DFT results

4H-SiC, defect pair of a silicon antisite on the carbon site and sulfur substituting for carbon, 4H, q = +2, C1 defect symmetry by RPBE at r2SCAN's lattice -> average distance between the defect Si atom and 4 neighboring Si atoms 2.149 Å